First-principles data

4H-carborundum (space group P6_3mc), V_C-Al_Si pair, 4H polytype, charge -2, spin 1/2, on the hexagonal site of Si and the quasi-cubic site of C, about Cs symmetry, nucleus: C with 4 Si at 1.87 to 1.94 Å, 1.94 Å from the atom with the most spin, mean of 2 alike | PBEsol on HSE06 geometries | ¹³C isotropic hyperfine parameter a_iso: 27.2 MHz | dipolar ¹³C hyperfine coupling constant T (A∥ = a_iso + 2T): 7.34 MHz | N↑ − N↓ in the atom's Voronoi cell: 0.073 electrons